* interstitial B at the coincidence interface of Si-terminated CoSi2(111) with Ta-terminated WC-type TaN(0001), most stable site, one solute atom per 0.86 nm², matched at 7:12 surface cells, rotated by 10.9°, TaN strained by -2.2% and -2.2%: r2SCAN (remark: an idealized interface, with no sites tried inside the TaN) shortest B-Co distance from the solute 2.05 Å, shortest B-Si distance from the solute 2.10 Å, shortest B-Ta distance from the solute 2.35 Å, Bader charge of the B solute -1.06 e, Voronoi volume of the B solute 9.7 Å³